DFT results

When tetragonal Ir2TiCa (P4/mmm) is calculated with r²SCAN, the interband ε2 (0.5 eV) is 29, the interband ε2 (0.75 eV) is 21, the interband ε2 (1 eV) is 20, the interband ε2 (1.25 eV) is 21, the interband ε2 (1.5 eV) is 28 and the interband ε2 (2 eV) is 16.

We ran r²SCAN on CuAg4In (P4/mmm) and found that its interband ε2 (3 eV) is 5.1 and its interband ε2 (5 eV) is 3.8.